DFT results

With rev-vdW-DF2//r2SCAN+rVV10, we obtain for the removal of one surface atom as H2O(g) on fluorinated anatase TiO2(101), with 5.2 terminal F and 5.2 bridging F per nm², after adsorbing 3.4 HF per nm² (1.16 nm² surface cell) (remark: not checked against measurements; a rebuilt layer, which a real surface needn't reach; an upper bound) a removal energy (at the easiest site found, with any ligands taken from the surface) of 1.06 eV.
With HSE06//r2SCAN+rVV10, we obtain for the removal of one surface atom as GeO(g) on O-covered buckled-dimer Si0.5Ge0.5(100)-p(2×2) (13.1 O per nm², starting from the bare surface) (1.23 nm² surface cell) (remark: not checked against measurements; a rebuilt layer, which a real surface needn't reach; an upper bound; one random arrangement of the alloy) a removal energy (at the easiest site found, with any ligands taken from the surface) of 5.26 eV.
Calculations on the removal of one surface atom as ZrBr4(g) on Br-adsorbed ZrN(100) (θ = 14.3 Br/nm², initially adsorbate-free surface) (0.84 nm² surface cell) with r2SCAN+rVV10 (remark: not checked against measurements; a rebuilt layer, which a real surface needn't reach; an upper bound; its electronic state is in doubt) yield a removal energy (at the easiest site found, with any ligands taken from the surface) of 6.25 eV.
With rev-vdW-DF2//r2SCAN+rVV10, we obtain for the removal of one surface atom as Ag(g) on O-covered Ag(111) at a coverage of 6.9 O atoms/nm², starting from the clean surface (0.86 nm² surface cell) (remark: not checked against measurements; a rebuilt layer, which a real surface needn't reach; an upper bound) a removal energy (at the easiest site found, with any ligands taken from the surface) of 2.91 eV.
With rev-vdW-DF2//r2SCAN+rVV10, we obtain for the removal of one surface atom as H2O(g) on rearranged form of hydroxylated tetragonal SrTiO3(001), SrO-ended, with OH that bridge two Sr and lattice OH, after adsorbing 5.0 HCl per nm² (1.21 nm² cell) (remark: not checked against measurements; a rebuilt layer, which a real surface needn't reach; an upper bound) a removal energy (at the easiest site found, with any ligands taken from the surface) of 0.73 eV.
With r2SCAN+rVV10, we obtain for the removal of one surface atom as SiF4(g) on rearranged form of amorphous Si3N4 with F and NH, after replacing 1.7 N per nm² by 3 F each (1.16 nm² cell) (remark: not checked against measurements; a rebuilt layer, which a real surface needn't reach; an upper bound; one patch of a glass that a learned potential made) a removal energy (at the easiest site found, with any ligands taken from the surface) of 3.12 eV.
With RPBE//r2SCAN+rVV10, we obtain for the removal of one surface atom as GeCl2(g) on H-saturated Ge(111) (one H bonded to each top Ge atom) after 2.4 HCl per nm² have been adsorbed (1.25 nm² surface cell) (remark: not checked against measurements; a rebuilt layer, which a real surface needn't reach; an upper bound) a removal energy (at the easiest site found, with any ligands taken from the surface) of 1.43 eV.
With rev-vdW-DF2//r2SCAN+rVV10, we obtain for the removal of one surface atom as H2O(g) on rearranged form of amorphous SiO2 with free OH, after adsorbing 5.5 HCl per nm² (1.45 nm² cell) (remark: not checked against measurements; a rebuilt layer, which a real surface needn't reach; an upper bound; one patch of a glass that a learned potential made) a removal energy (at the easiest site found, with any ligands taken from the surface) of 1.00 eV.
Calculations on the removal of one surface atom as ZrF4(g) on fluorinated monoclinic ZrO2(001) surface bearing 7.5 bridging F/nm², after 0.9 O/nm² were each substituted by 2 F (1.07 nm² surface cell) with RPBE//r2SCAN+rVV10 (remark: not checked against measurements; a rebuilt layer, which a real surface needn't reach; an upper bound) yield a removal energy (at the easiest site found, with any ligands taken from the surface) of 2.13 eV.
With rev-vdW-DF2//r2SCAN+rVV10, we obtain for the removal of one surface atom as RuF4(g) on F-covered Ru(10-10) at a coverage of 26.2 F atoms/nm², starting from the clean surface (0.92 nm² surface cell) (remark: not checked against measurements; a rebuilt layer, which a real surface needn't reach; an upper bound; its electronic state is in doubt) a removal energy (at the easiest site found, with any ligands taken from the surface) of 1.95 eV.
With rev-vdW-DF2//r2SCAN+rVV10, we obtain for the removal of one surface atom as SiS(g) on initially bare Si(100), with buckled dimers (p(2×2)), after adsorbing 0.8 S per nm² (1.18 nm² cell) (remark: not checked against measurements; an upper bound) a removal energy (at the easiest site found, with any ligands taken from the surface) of 4.20 eV.
Calculations on the removal of one surface atom as C(g) on diamond(100)-(2×1), with one H on each dimer atom, after adsorbing 7.9 O per nm² (1.01 nm² surface cell) with HSE06//r2SCAN+rVV10 (remark: not checked against measurements; an upper bound) yield a removal energy (at the easiest site found, with any ligands taken from the surface) of 10.53 eV.